In3Al3P2Sb3As (P1) (on the lattice of In3Ga3P2Sb3As) was studied in r²SCAN, where its calculated bandgap equals 0.85 eV.
calcium lanthanum silver selenide (Ca2LaAgSe4) (Cmmm) was studied in HSE12s, where its calculated bandgap equals 2.59 eV.
yttrium aluminum telluride (Y3AlTe6) (R-3) (under 1 GPa) was studied in GW (G0W0 from HSE06), where its calculated bandgap equals 1.24 eV.
CaIrGeSn (Cmc21) (under 2 GPa) was studied in HSE, where its calculated bandgap equals 0.00 eV.
Within r²SCAN, Zr6AuZn (Pm-3) is found to have a calculated bandgap of 0.00 eV.
the Ni-Cu-Al compound Ni3CuAl6 (P3m1) (sheared by +2.25% between the [1-100] and [0001] axes) was studied in HSE, where its calculated bandgap equals 0.00 eV.
W2S3Se (R3m) (R3m site ordering, fraction of unlike pairs = 20%) was studied in HISS+SOC, where its calculated bandgap equals 0.75 eV.
scandium zirconium tantalum oxide (ScZrTaO6) (P42nm) (sheared by +0.75% between the [001] and [110] axes) was studied in r²SCAN, where its calculated bandgap equals 3.79 eV.
GaAl4BAs6 (P3m1) was studied in r²SCAN, where its calculated bandgap equals 0.45 eV.
Within HSE, Pd8SbP2 (C2/m) (-1.5% biaxial strain in the (100) plane) is found to have a calculated bandgap of 0.00 eV.
Within BLYP, the Pt-Co-Al compound PtCo3Al4 (P4/mmm) is found to have a calculated bandgap of 0.00 eV.
Within HSE, indium gallium aluminum nitride (In3GaAl2N6) (Pm) (Pm site ordering, fraction of unlike pairs = 50%) is found to have a calculated bandgap of 1.89 eV.
Ga6PAs5 (C2) was studied in QSGW, where its calculated bandgap equals 1.86 eV.
Mo2IrO6 (P-3m1) (at 2.5 GPa) was studied in HSE (remark: not the ground state), where its calculated bandgap equals 0.00 eV.
TeSeO4 (Ima2) ((100) biaxial strain, ε = -1.5%) was studied in GGA-PBEsol, where its calculated bandgap equals 2.64 eV.
vanadium molybdenum antimonide (V3Mo3Sb2) (R32) was studied in r²SCAN, where its calculated bandgap equals 0.00 eV.